First-principles data

We ran DFT (r2SCAN) on a Ga atom (neighbours O at 1.80, 1.85, 1.87 and 1.99 Å; nearest metal Zn at 2.86 Å; 2.53 Å from the defect) at an O vacancy (charge +2; the missing O was bonded to 1 In, 1 Ga and 1 Zn; nearest metals In at 1.8 Å, Zn at 2.1 Å, Ga at 2.5 Å, Zn at 2.8 Å and Zn at 3.1 Å) in amorphous InGaZnO4 of low density (5.24 g/cm³) (remark: such values missed their lab check; a learned potential made the glass; includes a lasting rearrangement of the glass) and found that its ⁷¹Ga quadrupole coupling constant (C_Q) is 33.7 MHz and its EFG tensor asymmetry is 0.60.